Q: What does hybrid DFT (HSE06) give for Sr<sub>Mo</sub> in 2H-molybdenum ditelluride (space group P6<sub>3</sub>/mmc, No. 194) (remark: this charge state isn't settled)?
A: The distance from the Sr atom to its nearest neighbour, Te (charge -2) is 3.00 Å, the displacement of the Sr atom from the lattice site (charge -2) is 0.05 Å, the distance from the Sr atom to its nearest neighbour, Te (charge -3) is 2.99 Å and the displacement of the Sr atom from the lattice site (charge -3) is 0.01 Å.